Simulation summary

| Formula | Symmetry | System | Functional | Work function Φ [eV] |
|---|---|---|---|---|
| hexagonal Nb-Pt-Ga compound Nb2PtGa3(10-10) surface | P6_3/mmc | slab thickness = 13.4 Å | BEEF-vdW | 4.24 |
| SbSeO | - | substitutional Te on the Sb site in a sheet, 1 out of 10 | GGA-PBEsol | 4.79 |
| tetragonal V-W compound V4W5(100) surface | I4/mmm | slab thickness = 9.2 Å | LDA | 4.07 |
| La2Al2Se (lanthanum aluminum selenide) | - | slab cut parallel to the (11-20) plane, ~9 Å thick, indexed on the ordered crystal's axes, outermost La replaced by Y | GGA-PBEsol | 3.86 |
| monoclinic Cu-In compound CuIn3(010) surface | P2_1/m | slab thickness = 7.9 Å | HSEsol | 3.98 |
| monoclinic Mg-Pt-Ga compound Mg4Pt2Ga3(110) surface | C2/m | slab thickness = 8.1 Å | WC | 3.76 |
| tetragonal Hf2Zr2TiN5 (hafnium zirconium titanium nitride) | I4mm | (110) slab, slab thickness = 9.0 Å | r²SCAN | 2.02 |
| monoclinic Hf2Te (hafnium telluride) | C2/m | (100) slab, slab thickness = 15.1 Å | r²SCAN | 4.00 |
| Ti5V3C2N2 | Cm | (010) surface, 6.8 Å film | r2SCAN+rVV10 | 3.95 |
| orthorhombic Zr-Fe-Pt compound Zr5FePt2(100) surface | Pbam | slab thickness = 3.6 Å | LDA | 2.62 |
| tetragonal LaNi2Si2 (lanthanum nickel silicide) | P4/nmm | (100) slab, slab thickness = 4.0 Å | GGA-PBEsol | 3.76 |
| TiSi2-type TiGe2(010) surface | - | slab thickness = 6.4 Å | GGA-PBEsol | 4.65 |